Computed values

According to HSE06 ΔSCF on r2SCAN+rVV10 geometries, a Hf atom (bonded to 3 N and 5 C, and to O of the surface) of intact adsorbed HfCp(NMe2)3 on amorphous SiO2 with 4.1 F per nm² (coverage 0.69 per nm²) (remark: not checked against measurements; one small patch, and a learned potential made the glass; the surface is metastable, as it has a lower form; less sure for a transition metal in a compound) has a core-level Hf 4f7/2 binding-energy shift (relative to Hf bonded to 3 N and 5 C in gaseous HfCp(NMe2)3) of 1.22 eV.
At the HSE level, K substituting for Ga in wurtzite gallium nitride (#186) (charge 0, spin 1, about Cs symmetry, nucleus: K with 5 N at 2.35 to 3.05 Å, part of the defect, 2.35 Å from the atom with the most spin) (remark: the isotropic part lacks core polarization) shows an isotropic ³⁹K hyperfine coupling a of 15.3 MHz and an axial ³⁹K hyperfine coupling b (A∥ = a + 2b) of 2.81 MHz.
According to HSE06-D3(BJ)//r2SCAN+rVV10, the reaction Ga(CH3)2* → GaCH3* + CH3* (decomposition of an adsorbed fragment; the group's CH3 moves to a surface In atom that is bonded to its site, and its Ga atom bonds to a surface As atom that is two bonds from its site) at two bonded surface atoms (In-CH3 and As-Ga(CH3)2) on otherwise clean InAs(110) surface (surface supercell of 1.57 nm²) (remark: r2SCAN+rVV10 missed its lab check on barriers) has an activation barrier of 1.07 eV and a reverse barrier of 0.46 eV.
According to LAK on r2SCAN geometries, an O atom (bonded to 1 In and 3 Zn; 3.38 Å from the defect) at an O vacancy holding one H (charge +1; as H on metal; the missing O was bonded to 1 In and 3 Zn; nearest metals Zn at 1.8 Å, Zn at 2.0 Å, In at 2.4 Å, Zn at 2.5 Å and Zn at 3.0 Å) in In-Zn-O in the amorphous phase (In:Zn at. ratio 1:3) (remark: such values missed their lab check; a learned potential made the glass) has a quadrupole coupling C_Q of ¹⁷O of -3.29 MHz.
According to PBEsol on r2SCAN geometries, Y_i in amorphous Hf41Si11N48 (initially placed in the largest voids and relaxed, averaged over sites) (remark: not checked against measurements; a learned potential made the glass) has a solution energy (against bulk Y) of -0.59 eV.
At the PBEsol on r2SCAN geometries level, Mg diffusing by the vacancy mechanism in ScAl (#221) (substituting for Sc, as a complex with a vacant Sc site) (remark: not checked against measurements; the whole cell distorts, so it may depend on the cell's size; an upper bound; activation energies built on it missed their lab check) shows a migration barrier (in all three dimensions) of 1.66 eV and a top of the highest hop in which the guest moves (above the lowest guest-vacancy pair) of 1.34 eV.
According to r²SCAN, an In atom (bonded to 5 O; 3.64 Å from the defect) at interstitial H (charge -1; as H on metal; nearest metals Zn at 1.6 Å, Zn at 1.7 Å, Zn at 3.2 Å, Zn at 3.2 Å and Zn at 3.2 Å) in In-Zn-O in the amorphous phase (In:Zn at. ratio 1:2) (remark: such values missed their lab check, which had only other elements; a learned potential made the glass; usually not the lowest form at this charge) has a quadrupole coupling C_Q of ¹¹⁵In of -278 MHz and a field-gradient asymmetry η of 0.84.
At the r2SCAN molecular dynamics level, one impact of a neutral 25 eV Ne atom on restructured variant of non-crystalline Si3N4 carrying both NH and F (normal incidence, aim point 0.1 Å from the highest-lying Si, line–atom distances 0.69 Å (F, 0.6 Å above top) and 0.10 Å (Si, 0.8 Å below top), 0 K slab, depth = distance below the highest host atom, negative when above) (remark: one trajectory, not a mean; a learned potential made the glass) shows a kinetic energy of the slab (at 31.6 fs) of 9.26 eV, a kinetic energy of the slab (at 40.6 fs) of 10.80 eV, a kinetic energy of the slab (at 49.6 fs) of 9.30 eV, a kinetic energy of the slab (at 64.6 fs) of 9.43 eV, a kinetic energy of the slab (at 87.1 fs) of 6.54 eV and a kinetic energy of the slab (at 127.6 fs) of 10.13 eV.
According to r2SCAN+rVV10, the etch step *HfF + HF(g) → *HfF-F + H (on 1 O), where F is shared with Hf (HF splitting its H-F bond; once the site has reacted with 1 HF) on bare amorphous HfO2 (1.19 nm² cell) (remark: one patch of a glass that a learned potential made) has a length of the new Hf-F bond in the product of 2.12 Å.
According to G₀W₀@r2SCAN + r2SCAN relaxation energies, Gd substituting for Zn in ordered ZnSe0.25S0.75 (#215) (chemically ordered alloy) (remark: a charge may not be stable; the host's gap may be too narrow; the carriers may be the host's own; not converged with the cell's size; not checked against measurements; 4f levels left out) has a transition level above valence band (+1/-1) of 3.30 eV.
According to RPBE on rescaled r2SCAN geometries, the Pt_Ni-H_i pair in NiSi (nickel monosilicide) (#62) (MnP-type structure, 96-site supercell, separation 3.38 Å, 1 shared host neighbour, H with 3 Ni and 2 Si neighbours) (remark: not checked against measurements) has a binding energy (positive if they attract) of 0.025 eV.
According to PBEsol (partly with r2SCAN force constants) + T-matrix, a Se substitutional in c-silicon (defect charge of +2) (remark: not checked against measurements; from a small supercell, whose images affect the defect strongly) has a lowest resonant phonon-scattering frequency (sharp or broad, from the scattering phase shifts) of 6.8 THz.